Formula; Case; Functional; Remark; Result
free-standing (110) slab of cubic (Fm-3m) HfO₂ with 7 cation layers; adsorbate-free, no symmetry breaking allowed; HSE06 on r²SCAN+rVV10 geometries; "not checked against measurements; keeps its phase only while its symmetry is held; the k-mesh can miss a band edge"; "ionisation energy (mean of both faces) 5.72 eV; electron affinity (mean of both faces) 1.30 eV; theoretical band gap (counting any surface states) 4.42 eV"
a free-standing (011) film of 16 cation layers cut from monoclinic (P21/c) Hf0.5Zr0.5O2; Hf and Zr in alternate planes, bare; one-shot HSE06 on r²SCAN+rVV10 orbitals and geometries; "this method missed its lab check; the k-mesh can miss a band edge"; "ionisation energy (from the bulk band edge, face with the higher vacuum level) 7.06 eV; ionisation energy (from the bulk band edge, face with the lower vacuum level) 7.02 eV"
m-HfO₂ (-111) slab in vacuum (P21/c, 6 cation layers); Mg-doped in the first subsurface cation layer, 1 Mg on Hf sites and 1 oxygen vacancy per 44 Å², unpassivated; r²SCAN+rVV10; "not checked against measurements; the k-mesh can miss a band edge"; "ionisation energy (face near the dopants) 7.02 eV; ionisation energy (far face) 6.85 eV; electron affinity (face near the dopants) 3.28 eV; electron affinity (far face) 3.11 eV; theoretical band gap (counting any surface states) 3.74 eV"
a free-standing (100) film of 6 cation layers cut from polar orthorhombic (Pca21) ZrO2; polar axis c, 1×2 cell, bare, doped with 2 Al for Zr and 1 O vacancy per 51 Å² cell, dopants in the middle layers; one-shot HSE06 on r²SCAN+rVV10 orbitals and geometries; "not checked against measurements; includes the doped film's leaving its phase; the k-mesh can miss a band edge"; "ionisation energy (face with the higher vacuum level) 8.36 eV; ionisation energy (face with the lower vacuum level) 8.12 eV; electron affinity (face with the higher vacuum level) 3.30 eV; electron affinity (face with the lower vacuum level) 3.06 eV; theoretical band gap (counting any surface states) 5.06 eV"
free-standing ZrO₂ slab (parent phase: polar orthorhombic Pca21, orientation: (011), cation layers: 8); polar axis along c, 2 H₂O adsorbed on each surface and 1 H⁺ transferred from the positive to the negative surface per 38 Å² cell; one-shot HSE06 on r²SCAN+rVV10 orbitals and geometries; "not checked against measurements; sensitive to the arrangement of H; the k-mesh can miss a band edge"; "ionisation energy (polarization's positive face) 7.90 eV; ionisation energy (polarization's negative face) 6.77 eV; electron affinity (polarization's positive face) 2.37 eV; electron affinity (polarization's negative face) 1.23 eV; theoretical band gap (counting any surface states) 5.54 eV"
isolated slab of 6 cation layers cleaved from bulk rutile TiO₂ (P42/mnm) along the (100) plane; 2×2 supercell, 3 HF adsorbed on each surface per 54 Å² cell; one-shot HSE06 on r²SCAN+rVV10 orbitals and geometries; "not checked against measurements; sensitive to the arrangement of H; the k-mesh can miss a band edge"; ionisation energy (mean of both faces) 8.50 eV
a free-standing (101) film of 6 cation layers cut from tetragonal (P42/nmc) ZrO2; indexed on a 3.6 × 3.6 × 5.2 Å cell, 1×2 cell, bare, doped with 2 Y for Zr and 1 O vacancy per 91 Å² cell, dopants in the outermost cation layer; one-shot HSE06 on r²SCAN+rVV10 orbitals and geometries; "not checked against measurements; the k-mesh can miss a band edge"; "ionisation energy (face near the dopants) 7.66 eV; ionisation energy (far face) 8.05 eV; electron affinity (face near the dopants) 1.96 eV; electron affinity (far face) 2.36 eV; theoretical band gap (counting any surface states) 5.70 eV"
freestanding (101)-oriented tetragonal HfO₂ (P42/nmc) thin film with a thickness of 6 cation layers; orientation given for a 3.6 × 3.6 × 5.2 Å bulk cell, uncapped, aluminum doping in the second cation plane, 2 Al in place of Hf with 1 oxygen vacancy per 45 Å² cell; one-shot HSE06 on r²SCAN+rVV10 orbitals and geometries; "not checked against measurements; the doped film is only metastable; the k-mesh can miss a band edge"; "ionisation energy (face near the dopants) 7.06 eV; ionisation energy (far face) 7.90 eV; electron affinity (face near the dopants) 1.98 eV; electron affinity (far face) 2.82 eV; theoretical band gap (counting any surface states) 5.08 eV"
isolated slab of 4 cation layers cut parallel to the (100) plane of β-Ga₂O₃ (space group C2/m); indices in the a, b, c = 12.2, 3.0, 5.8 Å setting, adsorbate-free; one-shot HSE06 on r²SCAN+rVV10 orbitals and geometries; "not checked against measurements; the k-mesh can miss a band edge"; "ionisation energy (mean of both faces) 8.17 eV; electron affinity (mean of both faces) 4.16 eV; theoretical band gap (counting any surface states) 4.02 eV"
isolated slab of 6 cation layers cleaved from bulk rutile SnO₂ (P42/mnm) along the (101) plane; adsorbate density 1 HF/27 Å² on each face; one-shot HSE06 on r²SCAN+rVV10 orbitals and geometries; "this method missed its lab check; sensitive to the arrangement of H; the k-mesh can miss a band edge"; ionisation energy (from the bulk band edge, mean of both faces) 9.28 eV
freestanding (101)-oriented tetragonal HfO₂ (P42/nmc) thin film with a thickness of 6 cation layers; indexed on a 3.6 × 3.6 × 5.2 Å cell, bare, doped with 1 Y for Hf and 1 interstitial H per 45 Å² cell, dopants in the middle layers; one-shot HSE06 on r²SCAN+rVV10 orbitals and geometries; "not checked against measurements; the doped film is only metastable; the k-mesh can miss a band edge"; "ionisation energy (face with the higher vacuum level) 7.89 eV; ionisation energy (face with the lower vacuum level) 7.73 eV; electron affinity (face with the higher vacuum level) 2.08 eV; electron affinity (face with the lower vacuum level) 1.92 eV; theoretical band gap (counting any surface states) 5.80 eV"
a free-standing (100) film of 4 cation layers cut from body-centred tetragonal (P42/mnm) GaN; indexed on a 5.5 × 5.5 × 3.2 Å cell, bare; one-shot HSE06 on r²SCAN+rVV10 orbitals and geometries; "not checked against measurements; the k-mesh can miss a band edge"; "ionisation energy (mean of both faces) 6.37 eV; electron affinity (mean of both faces) 3.25 eV; theoretical band gap (counting any surface states) 3.11 eV"